## zinc selenide (F-43m, No. 216), shear displacement of 1/6[11-2] across the (111) slip plane, glide set, p = 2×10²⁰ cm⁻³
LDA on r²SCAN geometries results
remark: not checked against measurements
unstable stacking fault energy (relaxed only along the normal): 783 mJ/m²
fault energy after the whole slip (relaxed only along the normal): 22.7 mJ/m²

## rhenium (P6₃/mmc, No. 194), shear displacement of 1/3[-12-10] across the (10-10) slip plane, stretched by 3% perpendicular to the plane, with the work term for that constant stress included
PBEsol on r²SCAN geometries results
remark: not checked against measurements
unstable stacking fault energy (relaxed only along the normal): 704 mJ/m²

## boron arsenide (F-43m, No. 216), shear displacement of 1/2[1-10] across the (110) slip plane
HSE06 on r²SCAN geometries results
remark: not checked against measurements
unstable stacking fault energy (relaxed only along the normal): 4138 mJ/m²

## titanium disilicide (P6₂22, No. 180), shear displacement of 1/3[2-1-10] across the (01-10) slip plane, slip between atomic layers separated by 0.66 Å
PBEsol on r²SCAN geometries results
remark: not checked against measurements
unstable stacking fault energy (also relaxed sideways): 2124 mJ/m²

## Ge (Fd-3m), slip by 1/6[11-2] on (111), in the glide set, with 10×10²⁰ free holes per cm³
r²SCAN results
remark: not checked against measurements
unstable stacking fault energy (relaxed only along the normal): 1418 mJ/m²
fraction of the slip at the energy's maximum (relaxed only along the normal): 0.5
greatest restoring stress (relaxed only along the normal): 18.85 GPa
fault energy after the whole slip (relaxed only along the normal): 71.3 mJ/m²

## beryllium (P6₃/mmc, No. 194), shear displacement of 1/3[2-1-10] across the (0001) slip plane
RPBE on r²SCAN geometries results
remark: not checked against measurements
unstable stacking fault energy (relaxed only along the normal): 1547 mJ/m²

## Pd (Fm-3m), slip by 1/2[1-10] on (111)
RPBE on r²SCAN geometries results
remark: not checked against measurements
unstable stacking fault energy (also relaxed sideways): 195 mJ/m²

## indium phosphide (F-43m, No. 216), shear displacement of 1/2[1-10] across the (111) slip plane, shuffle-set slip, in-plane biaxial strain of −2% (negative = compressive)
HSE06 on r²SCAN geometries results
remark: not checked against measurements
unstable stacking fault energy (also relaxed sideways): 899 mJ/m²

## tungsten carbide (P-6m2, No. 187), shear displacement of 1/3[2-1-10] across the (01-11) slip plane
r²SCAN results
remark: not checked against measurements
unstable stacking fault energy (relaxed only along the normal): 3619 mJ/m²
fraction of the slip at the energy's maximum (relaxed only along the normal): 0.5
greatest restoring stress (relaxed only along the normal): 41.83 GPa

## Ru (P63/mmc), slip by 1/3[-12-10] on (10-10)
LDA on r²SCAN geometries results
remark: not checked against measurements
unstable stacking fault energy (relaxed only along the normal): 1304 mJ/m²

## nickel disilicide (Fm-3m, No. 225), shear displacement of 1/2[1-10] across the (111) slip plane, glide-plane interlayer distance 1.56 Å, stretched 3% perpendicular to the slip plane, enthalpy at that constant normal stress
r²SCAN results
remark: not checked against measurements; the true top may lie between two points
unstable stacking fault energy (also relaxed sideways): 442 mJ/m²
fraction of the slip at the energy's maximum (also relaxed sideways): 0.21

## GaAs (F-43m), slip by 1/2[1-10] on (111), in the shuffle set, under 3% tensile strain along the plane's normal, counting the work against that constant stress
PBEsol on r²SCAN geometries results
remark: not checked against measurements
unstable stacking fault energy (relaxed only along the normal): 1124 mJ/m²

## aluminum arsenide (F-43m, No. 216), shear displacement of 1/2[1-10] across the (111) slip plane, shuffle plane, 2% in-plane biaxial tension
HSE06 on r²SCAN geometries results
remark: not checked against measurements
unstable stacking fault energy (also relaxed sideways): 1187 mJ/m²

## GaN (P63mc), slip by 1/3[1-100] on (0001), in the glide set, under 3% tensile strain along the plane's normal, counting the work against that constant stress
HSE06 on r²SCAN geometries results
remark: not checked against measurements
unstable stacking fault energy (relaxed only along the normal): 1758 mJ/m²
fault energy after the whole slip (relaxed only along the normal): 58.5 mJ/m²

## silicon (Fd-3m, No. 227), shear displacement of 1/2[1-10] across the (111) slip plane, shuffle-set slip, in-plane biaxial strain of −2% (negative = compressive)
LDA on r²SCAN geometries results
remark: not checked against measurements
unstable stacking fault energy (also relaxed sideways): 1303 mJ/m²

## SiC (P63mc), slip by 1/3[2-1-10] on (0001), 4H polytype, in the shuffle set, under 3% tensile strain along the plane's normal, counting the work against that constant stress
LDA on r²SCAN geometries results
remark: not checked against measurements
unstable stacking fault energy (relaxed only along the normal): 3825 mJ/m²

## boron nitride (F-43m, No. 216), shear displacement of 1/6[11-2] across the (111) slip plane, glide-set plane neighbouring an intrinsic fault, as for twin growth
PBEsol on r²SCAN geometries results
remark: not checked against measurements
unstable stacking fault energy (relaxed only along the normal, relative to the perfect crystal): 3673 mJ/m²
fault energy after the whole slip (relaxed only along the normal, relative to the perfect crystal): 157 mJ/m²

## Cu (Fm-3m), slip by 1/6[11-2] on (111), beside an intrinsic fault, as in twinning
PBEsol on r²SCAN geometries results
remark: not checked against measurements
unstable stacking fault energy (relaxed only along the normal, relative to the perfect crystal): 216 mJ/m²
fault energy after the whole slip (relaxed only along the normal, relative to the perfect crystal): 47.6 mJ/m²

## zirconium diboride (P6/mmm, No. 191), [0001](11-20) slip, slip between atomic layers separated by 1.58 Å
RPBE on r²SCAN geometries results
remark: not checked against measurements
unstable stacking fault energy (relaxed only along the normal): 3210 mJ/m²

## IrAl (Pm-3m), slip by [001] on (110)
LDA on r²SCAN geometries results
remark: not checked against measurements; the true top may lie between two points
unstable stacking fault energy (also relaxed sideways): 774 mJ/m²

## cadmium telluride (F-43m, No. 216), shear displacement of 1/6[11-2] across the (111) slip plane, slip between the narrowly spaced planes (glide set), 2×10²⁰ conduction electrons per cubic centimetre
r²SCAN results
remark: not checked against measurements
unstable stacking fault energy (relaxed only along the normal): 502 mJ/m²
fraction of the slip at the energy's maximum (relaxed only along the normal): 0.5
greatest restoring stress (relaxed only along the normal): 6.31 GPa
fault energy after the whole slip (relaxed only along the normal): 11.1 mJ/m²

## Pt (Fm-3m), slip by 1/2[110] on (001)
r²SCAN results
remark: not checked against measurements
unstable stacking fault energy (relaxed only along the normal): 471 mJ/m²
fraction of the slip at the energy's maximum (relaxed only along the normal): 0.4
greatest restoring stress (relaxed only along the normal): 8.32 GPa

## carbon (Fd-3m, No. 227), shear displacement of 1/2[110] across the (001) slip plane, slip between atomic layers separated by 0.89 Å
HSE06 on r²SCAN geometries results
remark: not checked against measurements; the cell has little or no gap
unstable stacking fault energy (relaxed only along the normal): 17193 mJ/m²

## tungsten disilicide (I4/mmm, No. 139), shear displacement of 1/2[1-11] across the (110) slip plane, slip between atomic layers 2.20 Å apart, 3% compression along the plane normal, energies as enthalpies at fixed normal stress
PBEsol on r²SCAN geometries results
remark: not checked against measurements
unstable stacking fault energy (also relaxed sideways): 2205 mJ/m²